Simulation summary

RPBE-D3//r²SCAN+rVV10 run on SiI4/a-HfO2 with 6.7 surface OH groups per nm², non-dissociative adsorption, θ = 0.84 nm⁻² (remark: not checked against measurements; one small patch, and a learned potential made the glass; at best metastable, as a reacted form is lower in r2SCAN+rVV10) finished: adsorption energy E_ads (negative = exothermic) = -1.09 eV
PBEsol + defect scattering theory run on MoSi2 (I4/mmm), V on Si's site (remark: not checked against measurements; only the initial slope, as a whole at.% may add far less; may not be converged with the cell's size) finished: direction-averaged residual resistivity per atomic percent in the dilute limit = 34.9 μΩ cm per at.%
r2SCAN run on Sn at the Σ9 (114)[1-10] symmetric tilt grain boundary in bcc Mo, one solute atom per 0.84 nm² (remark: not checked against measurements) finished: surface segregation energy from a substitutional site in bulk Mo, solute at its most stable site on either fracture surface (negative if bound) = -2.96 eV
transition-state theory on rev-vdW-DF2//r²SCAN+rVV10 run on hydroxylated rutile SnO2(110), with 4.7 terminal OH and 4.7 bridging OH per nm², reaction O-H* + InCl3 → O-InCl2* + HCl (first ligand exchange), 1.29 nm² cell (remark: r2SCAN+rVV10 missed its lab check on barriers; other bonds change too; sensitive to the slab's thickness; the products lie above the transition state) finished: lg(r/s⁻¹) per free surface site, gas → TS, 1 Torr, 300 °C = 4.5, lg(r/s⁻¹) per free surface site, gas → TS, 1 Torr, 400 °C = 3.9, log10 of the rate coefficient in s⁻¹ for crossing the barrier out of the adsorbed state at 100 °C = 1.4, log10 of the rate coefficient in s⁻¹ for crossing the barrier out of the adsorbed state at 200 °C = 3.8, log10 of the rate coefficient in s⁻¹ for crossing the barrier out of the adsorbed state at 300 °C = 5.3, log10 of the rate coefficient in s⁻¹ for crossing the barrier out of the adsorbed state at 400 °C = 6.4
DD-PBE0 on HSE06 geometries run on zinc monoxide, complex formed by an In substitutional on Zn and a missing Zn atom (In_{Zn}–v_{Zn}), charge 0, spin 1/2, about C1 symmetry, nucleus: Zn with 4 O at 1.93 to 2.00 Å, 2.0 Å from the atom with the most spin finished: zinc-67 nuclear quadrupole coupling constant (NQCC) = 17.4 MHz, local spin population from Voronoi analysis = 0.005 electrons
DD-PBE0 run on O-site F in amorphous In-Zn mixed oxide ([In]:[Zn] = 1:1), relative to half a molecule each of F2 and O2, electron chemical potential at the CBM, O site originally bonded to In at 2.08, 2.12 and 2.15 Å (remark: a learned potential made the glass; not checked against measurements; one site in one model; may include the glass's own relaxation) finished: E_f (q = +1) = -1.02 eV, E_f (q = -1) = -0.52 eV
r2SCAN run on amorphous InGaZnO_x (In/Ga/Zn molar ratio 1/2/1), O atom (bonded to 1 In, 1 Ga and 1 Zn at 1.82 to 2.10 Å), defect-free, melt-quenched sample 3 (remark: such values missed their lab check; a learned potential made the glass) finished: ¹⁷O QCC (C_Q) = 4.58 MHz, electric field gradient asymmetry parameter = 0.66
PBEsol run on nonpolar layered hexagonal AlN with its layers kept flat and 25% of its cation sites taken by In in unbroken chains along c, no external stress, supercell composition Al36In12N48 (remark: not checked against measurements) finished: relative energy with respect to the wurtzite phase = 325.9 meV per formula unit
RPBE//rev-vdW-DF2 run on RuO(OH) on the (0001) surface of ruthenium (remark: the same calculation in rev-vdW-DF2 missed its lab check) finished: formation energy relative to Ru(s), H2O(g) and H2(g) = 1.09 eV
r²SCAN + a Boltzmann size-effect model run on D022 niobium trialuminide (I4/mmm), D0_22 structure, (100) single crystal, transport along [010], fully diffuse surface scattering (p = 0) (remark: not checked against measurements; its bulk resistivity comes from a calculation that missed its lab check) finished: line resistivity at 295 K (5 nm CD, aspect ratio 1) = 175 μΩ cm, line resistivity at 295 K (10 nm CD, aspect ratio 1) = 103 μΩ cm, line resistivity at 295 K (20 nm CD, aspect ratio 1) = 65.5 μΩ cm
r2SCAN run on the Os vacancy on Si-terminated CsCl-type OsSi(111), ideal cut, lowest-energy termination (remark: not checked against measurements; a lower path may exist; uses lower magnetic states in which it wasn't relaxed; this ideal face wouldn't be stable in equilibrium) finished: frequency factor from Vineyard theory = 130 THz, modulus of the imaginary vibrational frequency at the saddle point = 2.3 THz
binary-encounter-Bethe (BEB) theory on Hartree-Fock orbitals with an ωB97M-V threshold run on gaseous VOBr2, name: dibromooxovanadium (remark: not checked against measurements; its ionization threshold is unsure; Hartree-Fock's electronic state may differ from DFT's) finished: maximum of the total ionization cross section σ_ion(E) for electron collisions = 11.6 Å², electron energy at which the ionization cross section peaks = 70 eV
RPBE run on CaF2-type nickel disilicide, Ru substitutional on Ni (Ru_{Ni}) (remark: not checked against measurements) finished: trace of the relaxation volume tensor = 2.8 Å³, rate of change of formation energy with (001) in-plane biaxial tensile strain = -14 meV/%, strain coefficient of the formation energy for uniaxial stress along [100], tension positive = -4 meV/%
HSE06 run on Pd_Te in free-standing monolayer 2H-MoTe2 (remark: such values missed their lab check) finished: donor level (+1/0) above Ev = -0.17 eV, donor level (+1/0) below Ec = 1.74 eV, charge-state transition energy E(+1/0) on the absolute vacuum scale = -5.39 eV, acceptor level (0/−1) above Ev = 1.26 eV, acceptor level (0/−1) below Ec = 0.31 eV, charge-state transition energy E(0/-1) on the absolute vacuum scale = -3.96 eV
a mean-field microkinetic model on r²SCAN+rVV10//rev-vdW-DF2 (worse than guessing on published processes) run on thermal ALD of CuAl2 on Al-terminated θ-CuAl2(001) from [CuCl]3, then Al(CH3)2Cl, then H2, doses: 10 Pa for 2 s then 100 Pa for 10 s then 100 Pa for 10 s, with 5 s purges (remark: this model missed its lab check; growth from the precursor alone may be false; saturation is unsure, as dense layers rebuild the surface; self-limited growth, off the film's composition) finished: net per-cycle Al growth at 100 °C = 0.00 atoms/nm², net per-cycle Cu growth at 100 °C = 9.1 atoms/nm²
r²SCAN-D4/SMD//B3LYP-D4 with 12 explicit outer waters run on loss of H⁺ from the neutral complex [As(H2PO4)(OH)2] to give [As(HPO4)(OH)2]⁻ in water, ligand, in any protonation state: phosphate (remark: the same calculation in ωB97M-V/SMD missed its lab check; the method's mean absolute error on like measurements is 2.6 log units) finished: pK_a at 25 °C = -1.3
HSE06 (relaxed in HSE06) run on O vacancy in amorphous In–Ga–Zn–O with a cation ratio In:Ga:Zn of 3:1:2, mean across sites (remark: a learned potential made the glass; not checked against measurements; the RPA puts such levels lower in energy; leaves out sites that trap nothing, so probably too deep for the whole film; some of its traps are shallow in r2SCAN, and may ionise in a larger cell) finished: transition level (+2/0) below Ec = -0.29 eV, (+2/0) charge transition level below the conduction band minimum, after any downhill hop in each charge state = -0.45 eV, (+2/0) level depth below EC, both charge states fixed at one site = -0.13 eV
HSE06 run on elemental silicon, complex formed by a substitutional S atom and the H interstitial (S_{Si}–H_{i}), net magnetization 0 μB (q = +1), 1 μB (q = 0) (remark: depends on the cell's size; such values missed their lab check) finished: emission FWHM at 0 K for hole capture in charge state 0 = 0.07 eV
PBEsol (partly with r²SCAN force constants) + T-matrix and Boltzmann transport run on zinc-blende Ge0.5Si0.5, Mg substitutional on Ge (Mg_{Ge}), ordered configuration, charge state 0, spin S = 2/2, n_def = 1 × 10²⁰ cm⁻³ (remark: the same calculation in r2SCAN missed its lab check; leaves out scattering by the defect's spin or reorientation; the change in the bonds probably reaches beyond the atoms calculated; rough, as its electronic state depends on the k-points; the real, disordered material conducts heat much less well) finished: lattice contribution to the thermal conductivity at 200 K = 53.1 W/m-K, lattice contribution to the thermal conductivity at 400 K = 31.7 W/m-K, lattice contribution to the thermal conductivity at 600 K = 23.6 W/m-K
DD-RSH-CAM run on α-trisilicon tetranitride (P31c), P interstitial (P_{i}) (remark: a lower state may be missing; this method missed its lab check) finished: triple donor level (+3/+2) above Ev = 1.43 eV, triple donor level (+3/+2) below Ec = 5.82 eV, double donor level (+2/+1) above Ev = 2.49 eV, double donor level (+2/+1) below Ec = 4.76 eV, donor level (+1/0) above Ev = 3.14 eV, donor level (+1/0) below Ec = 4.12 eV
PBE0-D3(BJ)/SMD//B3LYP-D4 run on the aqueous cleavage of the Si-N bond of Si(OH)2-NH in the ring Si(OH)2NH(SiH2NH)3 (a cluster model of silicon nitride) by acid hydrolysis with H3O⁺, 3 further explicit waters, etchant at 1 mol/L, associative path (remark: this method missed its lab check; in ωB97M-V/SMD it lies below a neighboring minimum, so is no barrier from that side) finished: ΔG(separated reactants → TS2) at 25 °C (H transfer) = 34.5 kJ mol⁻¹, G(TS3, Si-N breaking) − ΣG(isolated reactants) at 25 °C = 43.0 kJ mol⁻¹
RPBE//r²SCAN+rVV10 run on bulk crystalline AlF3 (R-3c), etch reaction AlF3(s) + NMe3(g) → AlF3(NMe3)(g) (remark: only r2SCAN+rVV10 has a lab check's verdict) finished: overall reaction energy per removed atom = 0.31 eV
r²SCAN-D4//rev-vdW-DF2 run on solid Ti(C5H5)(NMe2)2Cl, crystalline molecular solid, P21/c symmetry, primitive-cell Z = 4 (remark: the same calculation in rev-vdW-DF2 missed its lab check on differences between like compounds; melting and decomposition are ignored; this method overstates metal-organics' vapor pressures, on average over tenfold) finished: log10 vapour pressure (Pa) at 25 °C = 1.3, log10 vapour pressure (Pa) at 75 °C = 3.4, log10 vapour pressure (Pa) at 125 °C = 5.0, sublimation point at 1 Torr = 315 K
r²SCAN-D4//ωB97X-D3(BJ) run on the gas-phase dissociative ionization e⁻ + Ni(CO)2(SMe2) → Ni(CO)(SMe2) + CO⁺ + 2 e⁻ (remark: not checked against measurements) finished: thermochemical threshold at 0 K = 15.71 eV